First-principles data

- monoclinic MgCd15Zn16Te31S [Cm, monoclinic]: HSEsol net spin moment 0.0 μB/atom
- monoclinic Sr2PtHfO6 [P21/c, monoclinic]: r2SCAN meta-GGA net spin moment 0.0 μB/atom
- monoclinic CoNi3Si4 [Pm, monoclinic]: r2SCAN meta-GGA net spin moment 0.0 μB/atom
- trigonal Ta6V13WS38 [P-3, trigonal]: r2SCAN meta-GGA (remark: the magnetic order is undecided) net spin moment 0.3 μB/atom
- rhombohedral NaCaSn3GeAs4 [R-3m, rhombohedral]: r2SCAN+rVV10 net spin moment 0.0 μB/atom
- Bi4Ge4O10(BO4)(AsO4) [P-1]: HSE06 hybrid DFT net spin moment 0.0 μB/atom
- Bi7SbSi6O24 [R3]: HSE06 hybrid DFT net spin moment 0.0 μB/atom
- LiGaMo4O8 [F-43m]: r2SCAN+U net spin moment 0.0 μB/atom
- hexagonal Sn2Ta3HS6 [P63/mcm, hexagonal]: r2SCAN+rVV10 net spin moment 0.0 μB/atom
- hexagonal Ta8W6Mo2PtC8N7 [P-6m2, hexagonal]: DFT (PBEsol) net spin moment 0.0 μB/atom
- hexagonal Ti7O3 [P63, hexagonal]: DFT (PBEsol) net spin moment 0.0 μB/atom
- tetragonal MgHf4O9 [I-4, tetragonal]: r2SCAN meta-GGA net spin moment 0.0 μB/atom
- W2C [P4/nmm]: revTPSS net spin moment 0.0 μB/atom
- cubic Lu4Ge3 [I-43d, cubic]: r2SCAN meta-GGA net spin moment 0.0 μB/atom
- Sc2TiN3 [P-3m1]: r2SCAN meta-GGA net spin moment 0.0 μB/atom
- Ti2BiO [Immm]: r2SCAN meta-GGA (remark: the magnetic order is undecided) net spin moment 0.2 μB/atom
- orthorhombic ZnSc2Se4 [Pnma, orthorhombic]: r2SCAN meta-GGA net spin moment 0.0 μB/atom
- cubic La6Cu16Al7 [Fm-3m, cubic]: r2SCAN meta-GGA net spin moment 0.0 μB/atom
- tetragonal Y5Ru3 [P4/mmm, tetragonal]: r2SCAN meta-GGA net spin moment 0.0 μB/atom
- hexagonal Co2HfSi [P63/mmc, hexagonal]: r2SCAN meta-GGA net spin moment 0.0 μB/atom
- monoclinic Fe3CrV4O16 [C2, monoclinic]: r2SCAN+U (remark: the magnetic order is undecided) net spin moment 0.0 μB/atom
- Ta2Co2AlSb [I-42d]: r2SCAN meta-GGA net spin moment 0.0 μB/atom
- orthorhombic In16SbTe7S16 [Cmm2, orthorhombic]: HSEsol (remark: the magnetic order is undecided) net spin moment 0.0 μB/atom
- scheelite-type yttrium vanadate: r2SCAN meta-GGA net spin moment 0.0 μB/atom
- orthorhombic Y2CoCuGa2 [Pmc21, orthorhombic]: r2SCAN meta-GGA net spin moment 0.0 μB/atom
- rhombohedral TlDySe2 [R-3m, rhombohedral]: r2SCAN+rVV10 (remark: 4f moments left out) net spin moment 0.0 μB/atom
- orthorhombic YPd5In [Cmmm, orthorhombic]: r2SCAN meta-GGA net spin moment 0.0 μB/atom
- cubic InAl3P4 [P-43m, cubic]: HSE06 hybrid DFT net spin moment 0.0 μB/atom
- monoclinic Ca4Pd4GeSb [C2/m, monoclinic]: r2SCAN meta-GGA net spin moment 0.0 μB/atom
- Er9Zr2Co2Ni6Bi11 [C2]: optB88-vdW (remark: 4f moments left out) net spin moment 0.0 μB/atom
- monoclinic gadolinium orthosilicate: r2SCAN+rVV10 (remark: the magnetic order is undecided) net spin moment 0.0 μB/atom
- orthorhombic strontium monosilicide (SrSi) [P212121, orthorhombic]: r2SCAN meta-GGA net spin moment 0.0 μB/atom